{"compound": "nickel monosilicide (NiSi)", "space_group": "Pnma", "system": "H_i diffusion", "method": "r2SCAN", "remark": "not checked against measurements", "migration barrier for diffusion along [010] (without zero-point energy) [eV]": 0.28, "migration barrier for diffusion along [010] (with zero-point energy) [eV]": 0.29}
{"compound": "titanium monosilicide (TiSi)", "space_group": "Pnma", "system": "F_i diffusion", "method": "RPBE on rescaled r2SCAN geometries", "remark": "not checked against measurements", "migration barrier for diffusion along [010] (without zero-point energy) [eV]": 0.71, "migration barrier for diffusion along [010] (with zero-point energy from r2SCAN) [eV]": 0.70}